{"compound": "oxygen vacancy (V_O) close to the interface between amorphous ZrO₂ and amorphous SiO₂", "system": "5.6 Å deep in the a-SiO₂ layer measured from interface 2, bonded to 2 Si", "method": "TASK", "remark": "one site in one model; a metastable level in HSE06; includes a wider rearrangement of the stack; not converged with the cell's size; the same calculation in HSE06 missed its lab check", "(+2/+1) charge transition level above the VBM of amorphous ZrO₂ [eV]": 2.59}